[vdW-DF-C09] CoPt₂Cu (I4/mmm), (100)-oriented surface, 3.8 Å slab: net moment = 0.70 μB/atom
[HSE] BaPdAgZn, thin film exposing the (112̄0) face, thickness: approx. 9 Å: density of states within about 0.2 eV of the Fermi level = 0.331 states/eV per atom
[GGA-PBEsol] FeCu₂Ga₃ (P4/mmm): lattice constant a = 2.941 Å, lattice constant c = 8.712 Å, density = 8.639 g/cm³, mean distance to the nearest neighbour = 2.520 Å, mean distance from Fe to its 8 nearest neighbours = 2.468 Å
[evGW0@PBEsol] LiTaCoAl (F4̄3m): computed band gap = 0.88 eV
[HISS] PtSn₂ (P2₁/c): computed band gap = 0.00 eV
[vdW-DF2] Cd₃HgS₃Se (Cm), (010)-oriented surface, 8.4 Å slab: electron affinity = 4.89 eV
[GGA-PBEsol] FeCo2Ni4 (R3m), (11-20) surface, 4.9 Å film: surface energy = 2.76 J/m2
[r²SCAN] V₂Co (I4/mcm): density of states within about 0.4 eV of the Fermi level = 1.096 states/eV per atom
[DFT-LDA] Ni4MnFe3 (I4/mmm): net moment = 1.33 μB/atom
[MACE-MPA-0 (machine-learned potential)] Fe₃CoNi₃ (R3m), (112̄0)-oriented surface, 3.7 Å slab: surface energy = 2.25 J/m2
[HSEsol] Zr₂TiNi (P4mm), (110)-oriented surface, 8.7 Å slab: work function = 3.64 eV
[r²SCAN] MnRuCoSn (F4̄3m), neutral Ru_{Co}, 32 atoms/cell (remark: doubtful): density of states within about 0.4 eV of the Fermi level = 0.702 states/eV per atom, spin polarisation near the Fermi level = 31.00 %, net spin moment of the cell = 33.87 μB, largest spin moment on one atom = 3.562 μB
[GGA-PBEsol] ScGeSe (P4/nmm): elastic constant C33 = 136.9 GPa, elastic constant C44 = 40.02 GPa, Poisson's ratio (Hill average) = 0.235
[r²SCAN] V₅RhPt₄ (P4/mmm), (110)-oriented surface, 5.7 Å slab: mean distance to the nearest neighbour = 2.614 Å, distance between the film's outermost nuclei = 3.732 Å, shortest distance between two atoms = 2.523 Å
[N12] ScNiZn4 (Pmma), Mn substituting for Sc, 1 in 4 (remark: doubtful: it includes the strain energy of another functional's geometry): substitution energy = 2.10 eV
[GGA-PBEsol] SrTe₂ (I4/mcm), (100)-oriented surface, 10.4 Å slab: electron affinity = 3.70 eV
[GGA-PBEsol] B7P4AsSb2 (Cm), neutral P vacancy (site 2 of 4), 28-atom cell, from the pure elements (remark: doubtful: the cell, or its vacuum, may be too small for this result): defect formation energy = 5.82 eV
[MS-B86bl] SrRh₂O₆ (P3̄1m): density of states within about 0.4 eV of the Fermi level = 0.471 states/eV per atom, spin polarisation near the Fermi level = -41.37 %, largest spin moment on one atom = 0.951 μB
[r2SCAN+D3(BJ)] SbSeCl (P3m1): lattice constant a = 3.979 Å, lattice constant c = 6.142 Å, density = 4.656 g/cm³, mean distance to the nearest neighbour = 2.805 Å, mean spacing of the layers = 6.142 Å
[HSE] Mg₄VO₅ (I4/m), (001)-oriented surface, 4.2 Å slab (remark: not the ground state): electron affinity = 1.50 eV
[DFT-LDA] IrCoNi₂Al₄ (R3̄m), Ru_{Ir}, sublattice concentration 1/4 (remark: doubtful: it includes the strain energy of another functional's geometry): substitution energy = 0.52 eV
[r²SCAN] Ta₂VSi₂ (P4/mbm): density of states within about 0.2 eV of the Fermi level = 0.640 states/eV per atom
[r²SCAN] Ge₃Si₃C₂ (Pm): density of states within about 0.4 eV of the Fermi level = 0.140 states/eV per atom
[SevenNet-l3i5+D3(BJ) (machine-learned potential)] Au₄SiO₄ (P4₂/n) (remark: doubtful: it relaxed to a cell whose proportions differ from the given one's by over 8%): energy of formation = -0.73 eV/atom